rev-vdW-DF2 run on RuCl4 adsorbed on Ru/Si-terminated CsCl-type RuSi(110) precovered with 6.2 Cl per nm², 0.97 nm² cell (remark: the surface itself rearranges; the layer rearranges into a higher form than its reference, and a lower one may exist; an adsorbed state may be short-lived; the search may have missed a lower arrangement of the layer) finished: shortest bond from adsorbate Ru to surface Si = 2.27 Å, shortest bond from adsorbate Ru to surface Ru = 2.93 Å, shortest bond from adsorbate Cl to surface Ru = 2.50 Å, longest Ru-Cl bond length within the adsorbate = 2.40 Å